CoBe3Al2 (R-3m), (0001) surface by RPBE (remark: on the Al side of (0001), nearest to Al and Co) => DFT-RPBE H$_{2}$O dissociation barrier starting from the gas-phase molecule 0.10 eV, RPBE activation energy for H$_{2}$O* dissociation 0.43 eV, RPBE energy of the H$_{2}$O dissociation transition state relative to the gas-phase molecule and clean surface 0.10 eV, dissociative chemisorption energy of H$_{2}$O with fragments on neighbouring sites at the RPBE level -1.19 eV
BaTa$_{2}$O$_{11}$As$_{2}$ (R-3c, #167) by PBEsol => cell volume per atom 14.6 Å³ per atom
Al$_{2}$TlAsS$_{2}$ (P-4m2, #115) by r2SCAN+rVV10 => cell volume per atom 23.0 Å³ per atom
ScBeCH (P3m1, #156) by r²SCAN => crystal density 3.49 g/cm^3, formation energy with respect to competing phases 47 meV/atom, cohesive energy (E$_{coh}$) 4.97 eV atom⁻¹, total DOS at the Fermi energy 0.01 per eV per atom
KCuO$_{2}$H$_{2}$ (P2$_{1}$/c, #14) by r2SCAN+rVV10 => ΔH$_{f}$ -1.09 eV atom⁻¹
20-micron zincblende AlGaN$_{2}$ film with a doping level of 4 x 10^15 cm^-3 by Golden-rule ionisation rates on PBE orbitals with energies corrected to HSE06 => hole ionisation threshold energy 5.27 eV
Pt$_{2}$YSi (Pnma, #62) by r²SCAN => cell volume per atom 17.4 Å³ per atom
Pt/Pd/Ir(111) surface (T = 110 °C) by RPBE adsorption energies and vibrations in a desorption rate by detailed balance => desorption temperature T$_{des}$ 352 K